Simulation summary

We ran GGA-PBEsol on rhombohedral InAl5N6 (R3) and found that its average volume per atom is 11.2 Å^3/atom. We ran AM05 on hexagonal TaVCN (P63mc) and found that its average volume per atom is 9.9 Å^3/atom. We ran GGA-PBEsol on monoclinic K2ZnSnSeTe3 (Cm) and found that its formation energy from the elements is -0.57 eV atom⁻¹. We ran r²SCAN on tetragonal Ca2CdZnTe4 (I-4) and found that its ρ is 4.249 g/cm³, its average nearest-neighbor distance is 2.790 Å, its cell length a is 6.891 Å, its lattice constant c is 12.65 Å and its mean Ca-site bond distance (CN = 4) is 3.067 Å. When rhombohedral CsRbSn2O3 (R-3m) (-2.4% biaxial strain in the (10-10) plane, other dimensions held) is calculated with HISS, the theoretical electronic band gap is 1.85 eV. We ran GGA-PBEsol on BeHgPb2As4 (I-42m) and found that its wavenumber of the lowest-lying optical phonon at the Brillouin zone centre (negative if imaginary) is 35.13 cm-1. When tetragonal zinc telluride (P42/mnm) is calculated with LDA, the wavenumber of the lowest-lying optical phonon at the Brillouin zone centre (negative if imaginary) is 12.51 cm-1. When rhombohedral MgLa2SnO6 (R-3) is calculated with B3LYP, the theoretical lowest direct bandgap is 6.158 eV. We ran GGA-PBEsol on Ca2BiSb2 (Immm) (-2.4% biaxial strain in the (100) plane) and found that its average volume per atom is 28.7 Å^3/atom. We ran r²SCAN on tetragonal Mn2OSe (I-42d) (remark: not the ground state) and found that its average volume per atom is 18.6 Å^3/atom. When orthorhombic ScZnRhO4 (Imma) is calculated with HISS, the theoretical electronic band gap is 3.74 eV. When α-germanium telluride (R3m) (+1% uniaxial strain along [11-20]) is calculated with HSE, the theoretical electronic band gap is 0.71 eV. Experiment gives unstrained GeTe (R3m) an optical gap of 0.5 eV. When monoclinic LiAlSe2O8 (C2/m) is calculated with r²SCAN, the formation energy from the elements is -1.45 eV atom⁻¹. When KNO3 (R3m) is calculated with LC-ωPBE, the theoretical lowest direct bandgap is 10.84 eV. We ran rMS-RPBEl on tetragonal BaCu2P4 (I4/mmm) and found that its density of states within about 0.2 eV of the Fermi energy is 0.323 states/eV per atom. When tetragonal Sc3ZnAl2 (P4/mmm) is calculated with MACE-MPA-0 (machine-learned potential) (remark: without LO-TO splitting), the highest-frequency Γ mode without LO–TO splitting is 278 cm-1. When NaSr2CsCl6 (R3) is calculated with PET-OMAD-S (machine-learned potential), the bulk modulus is 21 GPa. We ran RS-DDH+SOC on monoclinic BiInSb2S6 (Cm) (at 8 GPa) and found that its theoretical electronic band gap is 0.60 eV. We ran LDA on Ir3Ga2Al (P4/mmm) (+0.75% biaxial strain in the (001) plane) and found that its average volume per atom is 13.5 Å^3/atom. We ran GGA-PBEsol on tetragonal NiAu2In (P4/mmm) and found that its orientationally averaged ρλ figure of merit is 9.036 10⁻¹⁶ Ω m², its product of resistivity and electron mean free path in the ab plane is 8.825 10⁻¹⁶ Ω m², its ρλ along the c-axis is 9.490 10⁻¹⁶ Ω m², its ν_VRH is 0.397, its longitudinal sound velocity vl (polycrystalline) is 3.701 km/s and its transverse elastic wave velocity in the polycrystal is 1.527 km/s. When Re4S4Te3Se (R3m) (+1% biaxial strain in the (0001) plane, other dimensions held) is calculated with GGA-PBEsol, the density of states within about 0.4 eV of the Fermi energy is 0.133 states/eV per atom, the energy difference ΔE with respect to the unstrained lattice is 2.585 meV per atom and the average in-plane normal stress (+ tensile, − compressive) is 1.972 GPa. We ran HSE12 on Ba2SrO3 (P-3m1) and found that its theoretical lowest direct bandgap is 4.189 eV. We ran SCAN+rVV10 on tetragonal Zn2AgGa (P4/mmm) (remark: doubtful) and found that its ⟨vF⟩ is 11.64 10⁵ m/s. When ZrIr2 (Cmmm) (on the lattice of TiIr2) is calculated with OFR2, the density of states within about 0.2 eV of the Fermi energy is 0.522 states/eV per atom.